First-principles data

formula	space group	method	result
Pt3Rh3V2	#6	r2SCAN	bulk modulus 259 GPa
ludwigite-type Ni5SnO10B2	#62	r2SCAN+U	largest spin moment within a sphere 1.70 μB; mean spin splitting in the top 1 eV of filled states 0.006 eV; mean spin splitting in the bottom 1 eV of empty states 0.003 eV; best other order less best altermagnet 0.6 meV per magnetic atom